Computed values

Q: What does TASK give for Hf on Si's site near the interface of monoclinic HfO2(001) on amorphous SiO2 (2.6 Å into the amorphous SiO2 from interface 2, at a site bonded to 4 O) (remark: one site in one model; shallow levels aren't counted; includes a wider rearrangement of the stack; its depth differs with its charge)?
A: The thermodynamically stable charge state at EF = E_VBM of monoclinic HfO2 is 2 e and the stable charge with the Fermi level at the CBM of monoclinic HfO2 is 0.00 e.